Simulation summary

r²SCAN run on La4Sc(101) slab (I4/mmm, no. 139), thickness t = 7.2 Å finished: mean NN distance = 3.384 angstrom, z_max − z_min of the slab's atomic positions = 6.457 angstrom, minimum distance between any two atoms = 3.184 angstrom
r²SCAN run on MnP-type PtGe(110) slab (Pnma, no. 62), thickness t = 4.7 Å finished: mean NN distance = 2.454 angstrom, z_max − z_min of the slab's atomic positions = 3.750 angstrom, minimum distance between any two atoms = 2.399 angstrom
r²SCAN run on PtCu3(100) slab (I4/mmm, no. 139), thickness t = 9.3 Å finished: mean NN distance = 2.554 angstrom, z_max − z_min of the slab's atomic positions = 7.398 angstrom, minimum distance between any two atoms = 2.531 angstrom
PBEsol run on Ir2MnTe6, (010) thin film, roughly 8 angstroms thick, using the ordered phase's crystallographic axes, outermost iridium atoms replaced by niobium finished: mean NN distance = 2.609 angstrom, z_max − z_min of the atomic positions = 7.218 angstrom, substituent–host NN distance in the slab = 2.627 angstrom
r²SCAN run on La4AgZn2Al(10-10) slab (R-3m, no. 166), thickness t = 6.1 Å finished: mean NN distance = 3.019 angstrom, z_max − z_min of the slab's atomic positions = 4.076 angstrom, minimum distance between any two atoms = 2.905 angstrom
r²SCAN run on Zr3Se2(100) slab (I4/mmm, no. 139), thickness t = 3.7 Å finished: mean NN distance = 2.636 angstrom, z_max − z_min of the slab's atomic positions = 3.802 angstrom, minimum distance between any two atoms = 2.629 angstrom
PBEsol run on MnCu2Zn6(010) slab (C2/m, no. 12), thickness t = 3.8 Å (remark: not the ground state) finished: mean NN distance = 2.542 angstrom, z_max − z_min of the slab's atomic positions = 2.173 angstrom, minimum distance between any two atoms = 2.507 angstrom
r²SCAN run on Pd2Au(001) slab (C2/c, no. 15), thickness t = 11.6 Å finished: mean NN distance = 2.781 angstrom, z_max − z_min of the slab's atomic positions = 9.419 angstrom, minimum distance between any two atoms = 2.773 angstrom
r²SCAN run on Ga5N2P2Sb(11-20) slab (R3m, no. 160), thickness t = 7.3 Å finished: mean NN distance = 2.109 angstrom, z_max − z_min of the slab's atomic positions = 7.139 angstrom, minimum distance between any two atoms = 1.874 angstrom
r²SCAN run on Ti4MoBi (C2/m), (100) surface, 14.3 Å film finished: mean NN distance = 2.745 angstrom, z_max − z_min of the slab's atomic positions = 12.61 angstrom, minimum distance between any two atoms = 2.637 angstrom
r²SCAN run on BaRu2Ge2(010) slab (Fddd, no. 70), thickness t = 7.9 Å finished: mean NN distance = 2.579 angstrom, z_max − z_min of the slab's atomic positions = 6.479 angstrom, minimum distance between any two atoms = 2.353 angstrom
r²SCAN run on HfTi2C(100) slab (Cmmm, no. 65), thickness t = 4.6 Å finished: mean NN distance = 2.129 angstrom, z_max − z_min of the slab's atomic positions = 2.678 angstrom, minimum distance between any two atoms = 2.082 angstrom
r²SCAN run on Cu3Sn(311) slab (Pm-3m, no. 221), thickness t = 10.3 Å finished: mean NN distance = 2.550 angstrom, z_max − z_min of the slab's atomic positions = 9.418 angstrom, minimum distance between any two atoms = 2.428 angstrom
PBEsol run on Hf3RhPd2Al3, (10-10) thin film, roughly 12 angstroms thick, using the ordered phase's crystallographic axes, outermost palladium atoms replaced by silver finished: mean NN distance = 2.619 angstrom, z_max − z_min of the atomic positions = 10.64 angstrom, substituent–host NN distance in the slab = 2.645 angstrom
r²SCAN run on Cd4S3Se (C2/m), (010) surface, 3.9 Å film finished: mean NN distance = 2.507 angstrom, z_max − z_min of the slab's atomic positions = 2.851 angstrom, minimum distance between any two atoms = 2.493 angstrom
r²SCAN run on Pd5Zn4Al (P4/mmm), (110) surface, 4.4 Å film finished: mean NN distance = 2.578 angstrom, z_max − z_min of the slab's atomic positions = 2.407 angstrom, minimum distance between any two atoms = 2.545 angstrom